Computed values

| formula | symmetry | method | result |
|---|---|---|---|
| triclinic Hg2OS | P1, no. 1 | r2SCAN+rVV10 | density 8.98 g/cm³; energy above competing phases 10 meV/atom; cohesive energy 2.41 eV/atom; states at Fermi level 0.06 per eV per atom |
| orthorhombic NdHfAl2 | Pbcm, no. 57 | r2SCAN | density 6.75 g/cm³; energy above competing phases 57 meV/atom; states at Fermi level 0.62 per eV per atom |
| cubic BaLaTaVO6 | F-43m, no. 216 | r2SCAN | density 7.68 g/cm³; energy above competing phases 47 meV/atom; cohesive energy 6.78 eV/atom |
| monoclinic Li6O2(O2) | C2/m, no. 12 | r2SCAN | density 2.11 g/cm³; energy above competing phases 15 meV/atom; cohesive energy 3.87 eV/atom |